First-principles data

| Compound | Space group | System | Method | Result |
|---|---|---|---|---|
| rhombohedral ScInN2 | R-3m, no. 166 | biaxially strained by +1% in the (11-20) plane | PET-OMat-S (machine-learned potential) | energy relative to the unstrained cell 2.710 meV/atom; mean in-plane stress, positive in tension 3.554 GPa |
| orthorhombic GaAl3PSbAs2 | Amm2, no. 38 | +3.6% biaxial strain parallel to (001), zero out-of-plane strain | GFN1-xTB (tight binding) | energy relative to the unstrained cell 23.98 meV/atom; mean in-plane stress, positive in tension 4.252 GPa |
| orthorhombic AgCuHgI4 | P222, no. 16 | biaxially strained by +1.6% in the (100) plane | SevenNet-l3i5 (machine-learned potential) | energy relative to the unstrained cell 0.830 meV/atom; mean in-plane stress, positive in tension 0.220 GPa |
| Cu2InAlO4 | P-3m1 | +3.6% uniaxial strain along [1-100], other dimensions held | PBE | energy relative to the unstrained cell 8.278 meV/atom; uniaxial stress, positive in tension 5.762 GPa |
| orthorhombic WMo2Si6 | C222, no. 21 | biaxially strained by +1% in the (010) plane | PET-OMat-S (machine-learned potential) | energy relative to the unstrained cell 3.670 meV/atom; mean in-plane stress, positive in tension 4.317 GPa |
| SnSiO4 | Cmmm | +1% biaxial strain in the (001) plane | PBE+D3 | energy relative to the unstrained cell 2.284 meV/atom; mean in-plane stress, positive in tension 3.592 GPa |
| CdHgSTe | R3m | +1.5% biaxial strain in the (0001) plane | PET-OMAD-S (machine-learned potential) | energy relative to the unstrained cell 3.286 meV/atom; mean in-plane stress, positive in tension 1.157 GPa |
| monoclinic HfZrGe4Si2O16 | C2/m, no. 12 | -2.25% biaxial strain parallel to (001), zero out-of-plane strain | PBEsol | energy relative to the unstrained cell 18.83 meV/atom; mean in-plane stress, positive in tension -13.60 GPa |